Simulation summary

With DFT (r2SCAN), we obtain for an In atom (bonded to 5 O and 1 H; to 5 O without the defect; 1.98 Å from the defect) at interstitial H (charge -1; as H on metal; nearest metals In at 1.7 Å, In at 2.0 Å, Ga at 3.2 Å, Ga at 3.5 Å and In at 3.5 Å) in amorphous In-Ga oxide (In:Ga = 1:1) (remark: such values missed their lab check, which had only other elements; a learned potential made the glass; usually not the lowest form at this charge; includes a lasting rearrangement of the glass) a C_Q(¹¹⁵In) of -197 MHz and an asymmetry parameter of the nuclear quadrupole interaction of 0.56.
Calculations on an In atom (bonded to 5 O and 1 H; to 6 O without the defect; 2.03 Å from the defect) at an O vacancy holding one H (charge +1; as H on metal; the missing O was bonded to 3 In; nearest metals In at 2.0 Å, In at 2.2 Å, In at 2.3 Å, Ga at 3.2 Å and Zn at 3.6 Å) in amorphous InGaZnO₄ with a low mass density of 4.75 g cm⁻³ with LAK on r2SCAN geometries (remark: such values missed their lab check, which had only other elements; a learned potential made the glass) yield a C_Q(¹¹⁵In) of 204 MHz.
With LAK on r2SCAN geometries, we obtain for an In atom (bonded to 5 O; 3.34 Å from the defect) at an O vacancy (charge +2; the missing O was bonded to 1 In and 3 Zn; nearest metals Zn at 2.0 Å, Zn at 2.0 Å, Zn at 2.3 Å, In at 2.7 Å and In at 3.3 Å) in amorphous In-Zn-O with In:Zn = 2:1 (remark: such values missed their lab check, which had only other elements; a learned potential made the glass) a C_Q(¹¹⁵In) of 193 MHz.
With HSE06 on r2SCAN geometries, we obtain for an In atom (bonded to 6 O; 3.64 Å from the defect) at interstitial H (charge -1; as a hydroxyl; nearest metals Zn at 2.2 Å, Zn at 2.3 Å, In at 2.5 Å, In at 2.6 Å and In at 2.6 Å) in amorphous In-Zn-O with In:Zn = 1:3 (remark: such values missed their lab check, which had only other elements; a learned potential made the glass; it may ionize in a larger cell; metals trap two of the electrons, and in HSE06 such forms are almost never as stable as charge +1; includes a lasting rearrangement of the glass) a C_Q(¹¹⁵In) of -76 MHz.
With LAK on r2SCAN geometries, we obtain for an In atom (bonded to 6 O at 2.10 to 2.31 Å) in amorphous InGaZnO_x (In/Ga/Zn molar ratio 2/2/1) (defect-free, quenched sample 4) (remark: such values missed their lab check, which had only other elements; a learned potential made the glass) a C_Q(¹¹⁵In) of 146 MHz.
With DFT (r2SCAN), we obtain for an In atom (bonded to 6 O; 3.57 Å from the defect) at interstitial H (charge -1; as H on metal; nearest metals In at 1.9 Å, In at 2.0 Å, Ga at 3.0 Å, In at 3.1 Å and In at 3.4 Å) in amorphous In-Ga-O with In:Ga = 3:1 (remark: such values missed their lab check, which had only other elements; a learned potential made the glass; usually not the lowest form at this charge; includes a lasting rearrangement of the glass) a C_Q(¹¹⁵In) of -255 MHz and an asymmetry parameter of the nuclear quadrupole interaction of 0.41.
Calculations on an In atom (bonded to 6 O at 2.10 to 2.35 Å) (the higher in coupling of 2 such) in amorphous InGaZnO_x (In/Ga/Zn molar ratio 5/1/6) (defect-free, quenched sample 2) with r2SCAN with semicore states (remark: such values missed their lab check, which had only other elements; a learned potential made the glass) yield a C_Q(¹¹⁵In) of 283 MHz.
Calculations on an In atom (bonded to 6 O at 2.12 to 2.42 Å) in amorphous InGaZnO_x (In/Ga/Zn molar ratio 10/1/1) (defect-free, quenched sample 4) with r2SCAN with semicore states (remark: such values missed their lab check, which had only other elements; a learned potential made the glass) yield a C_Q(¹¹⁵In) of 193 MHz.
Calculations on an In atom (neighbours O at 2.01, 2.18, 2.25, 2.49 and 2.58 Å; H at 1.82 Å; nearest metal In at 3.04 Å; 1.82 Å from the defect) at an O vacancy holding two H (charge 0; as two H on metals; the missing O was bonded to 3 In; nearest metals In at 2.1 Å, In at 2.1 Å, In at 2.1 Å, Ga at 3.2 Å and Zn at 3.7 Å) in amorphous In-Ga-Zn oxide (In:Ga:Zn = 1:2:1) with LAK on r2SCAN geometries (remark: such values missed their lab check, which had only other elements; a learned potential made the glass) yield a C_Q(¹¹⁵In) of -435 MHz and an asymmetry parameter of the nuclear quadrupole interaction of 0.50.
With HSE06 on r2SCAN geometries, we obtain for an In atom (with a share of the trapped electrons; neighbours O at 2.13, 2.20, 2.25 and 2.26 Å; nearest metal In at 2.97 Å; 1.69 Å from the defect) at an O vacancy (charge 0; the missing O was bonded to 2 In and 1 Zn; nearest metals In at 1.7 Å, Zn at 1.7 Å, In at 1.8 Å, Zn at 3.4 Å and Zn at 3.5 Å) in amorphous In-Zn-O with In:Zn = 1:1 (remark: such values missed their lab check, which had only other elements; a learned potential made the glass) a C_Q(¹¹⁵In) of -196 MHz and an asymmetry parameter of the nuclear quadrupole interaction of 0.36.
Calculations on an In atom (bonded to 6 O; 3.44 Å from the defect) at interstitial H (charge -1; as H on metal; nearest metals In at 1.8 Å, Ga at 1.8 Å, In at 3.1 Å, Ga at 3.1 Å and In at 3.4 Å) in amorphous InGaZnO_x (In/Ga/Zn molar ratio 3/1/1) with LAK on r2SCAN geometries (remark: such values missed their lab check, which had only other elements; a learned potential made the glass; usually not the lowest form at this charge) yield a C_Q(¹¹⁵In) of -140 MHz.
With LAK on r2SCAN geometries, we obtain for an In atom (bonded to 6 O at 2.15 to 2.25 Å) in amorphous In-Ga-Zn oxide (In:Ga:Zn = 4:1:1) (defect-free, quenched sample 4) (remark: such values missed their lab check, which had only other elements; a learned potential made the glass) a C_Q(¹¹⁵In) of -140 MHz.
Calculations on an In atom (bonded to 6 O at 2.18 to 2.44 Å) in amorphous In-Ga-O with In:Ga = 1:2 (defect-free, quenched sample 2) with LAK on r2SCAN geometries (remark: such values missed their lab check, which had only other elements; a learned potential made the glass) yield a C_Q(¹¹⁵In) of 165 MHz.
Calculations on an In atom (bonded to 6 O at 2.09 to 2.35 Å) in amorphous InGaZnO_x (In/Ga/Zn molar ratio 3/1/2) (defect-free, quenched sample 7) with LAK on r2SCAN geometries (remark: such values missed their lab check, which had only other elements; a learned potential made the glass) yield a C_Q(¹¹⁵In) of -280 MHz.
Calculations on an In atom (bonded to 5 O; to 7 O without the defect; 2.38 Å from the defect) at interstitial H (charge -1; as a hydroxyl; nearest metals In at 2.4 Å, In at 2.5 Å, In at 2.6 Å, In at 2.8 Å and In at 3.1 Å) in In₂O₃ with an amorphous structure with LAK on r2SCAN geometries (remark: such values missed their lab check, which had only other elements; a learned potential made the glass; the structure isn't a minimum in HSE06; metals trap two of the electrons, and in HSE06 such forms are almost never as stable as charge +1; includes a lasting rearrangement of the glass) yield a C_Q(¹¹⁵In) of -190 MHz.
With DFT (r2SCAN), we obtain for an In atom (bonded to 5 O; 3.96 Å from the defect) at an O vacancy holding one H (charge -1; as H on metal; the missing O was bonded to 2 In, 1 Ga and 1 Zn; nearest metals Ga at 1.8 Å, In at 1.9 Å, Zn at 2.6 Å, In at 3.0 Å and Ga at 3.6 Å) in amorphous InGaZnO_x (In/Ga/Zn molar ratio 1/3/2) (remark: such values missed their lab check, which had only other elements; a learned potential made the glass; it may ionize in a larger cell; metals trap two of the electrons, and in HSE06 such forms are almost never as stable as charge +1) a C_Q(¹¹⁵In) of -246 MHz and an asymmetry parameter of the nuclear quadrupole interaction of 0.76.
With DFT (r2SCAN), we obtain for an In atom (bonded to 6 O at 2.11 to 2.46 Å) in amorphous InGaZnO_x (In/Ga/Zn molar ratio 2/1/1) (defect-free, quenched sample 7) (remark: such values missed their lab check, which had only other elements; a learned potential made the glass) a C_Q(¹¹⁵In) of 169 MHz and an asymmetry parameter of the nuclear quadrupole interaction of 0.27.
Calculations on an In atom (bonded to 5 O; 3.87 Å from the defect) at an O vacancy holding one H (charge +1; as H on metal; the missing O was bonded to 2 In and 2 Zn; nearest metals Zn at 1.8 Å, Zn at 1.9 Å, In at 2.0 Å, In at 2.6 Å and In at 3.7 Å) in amorphous In-Ga-Zn oxide (In:Ga:Zn = 4:2:3) with HSE06 on r2SCAN geometries (remark: such values missed their lab check, which had only other elements; a learned potential made the glass) yield a C_Q(¹¹⁵In) of 226 MHz.
Calculations on an In atom (bonded to 6 O; 3.22 Å from the defect) at an O vacancy holding two H (charge 0; as two H on metals; the missing O was bonded to 1 In and 2 Ga; nearest metals Ga at 1.8 Å, In at 2.1 Å, Ga at 2.5 Å, Zn at 3.3 Å and Ga at 3.4 Å) in amorphous InGaZnO_x (In/Ga/Zn molar ratio 2/3/1) with LAK on r2SCAN geometries (remark: such values missed their lab check, which had only other elements; a learned potential made the glass) yield a C_Q(¹¹⁵In) of -215 MHz.
With HSE06 on r2SCAN geometries, we obtain for an In atom (bonded to 5 O; 3.44 Å from the defect) at an O vacancy (charge 0; the missing O was bonded to 4 Zn; nearest metals Zn at 1.7 Å, Zn at 1.9 Å, Zn at 1.9 Å, Zn at 3.0 Å and In at 3.4 Å) in amorphous InGaZnO_x (In/Ga/Zn molar ratio 1/1/4) (remark: such values missed their lab check, which had only other elements; a learned potential made the glass) a C_Q(¹¹⁵In) of 222 MHz.
With DFT (r2SCAN), we obtain for an In atom (bonded to 4 O at 2.03 to 2.12 Å) in amorphous InGaZnO_x (In/Ga/Zn molar ratio 5/1/3) (defect-free, quenched sample 2) (remark: such values missed their lab check, which had only other elements; a learned potential made the glass) a C_Q(¹¹⁵In) of -271 MHz and an asymmetry parameter of the nuclear quadrupole interaction of 0.66.
With LAK on r2SCAN geometries, we obtain for an In atom (bonded to 5 O; to 6 O without the defect; 3.81 Å from the defect) at interstitial H (charge -1; as H on metal; nearest metals Zn at 1.7 Å, In at 1.9 Å, Zn at 2.7 Å, Ga at 2.9 Å and Zn at 3.4 Å) in amorphous InGaZnO_x (In/Ga/Zn molar ratio 1/1/2) (remark: such values missed their lab check, which had only other elements; a learned potential made the glass; usually not the lowest form at this charge; includes a lasting rearrangement of the glass) a C_Q(¹¹⁵In) of -308 MHz.
Calculations on an In atom (neighbours O at 2.09, 2.10, 2.12, 2.19, 2.30 and 2.30 Å; nearest metal Zn at 3.03 Å; 2.33 Å from the defect) at interstitial H (charge +1; as a hydroxyl; nearest metals In at 2.3 Å, Zn at 2.5 Å, In at 2.6 Å, Zn at 3.0 Å and In at 3.1 Å) in amorphous In-Ga-Zn oxide (In:Ga:Zn = 2:1:3) with HSE06 on r2SCAN geometries (remark: such values missed their lab check, which had only other elements; a learned potential made the glass) yield a C_Q(¹¹⁵In) of -182 MHz and an asymmetry parameter of the nuclear quadrupole interaction of 0.58.